Calculated properties

gas-phase dissociative electron attachment e⁻ + AlH2(NHMe) → AlH2 + NHMe⁻; B2GP-PLYP-D3(BJ)//ωB97X-D3(BJ) (remark: not checked against measurements); thermochemical threshold energy at 0 K: 3.97 eV